Calculated properties

r2SCAN+rVV10 run on clean bixbyite Y2O3(111) surface, etch step *Y + *OH + HCl(g) → *Y-Cl + H2O(g) (HCl turning OH into H2O; once the site has reacted with 1 HCl), 1.94 nm² supercell finished: Y-Cl distance at the transition state (a bond that the reaction forms) = 3.21 Å, O-H distance at the transition state (a bond that the reaction forms) = 1.44 Å, scissile Cl–H bond length in the transition structure = 1.39 Å, O-Y distance at the transition state (a bond that the reaction breaks, shortest of 3) = 2.41 Å, O-Y distance at the transition state (a bond that the reaction breaks, longest of 3) = 2.88 Å